compound & symmetry & system & functional & remark & result \\
\hline
ordered MoS$_{0.25}$Se$_{1.25}$Te$_{0.5}$ & P3m1, trigonal & +1.6% isotropic strain within the (0001) plane & WC & doubtful: the gap is so narrow that the bands may be inverted & hole mass (harmonic mean over directions) 0.805 m_e \\
Na2MgSi2O6 & R-3 & - & PBE & - & formation energy -2.3 eV per atom \\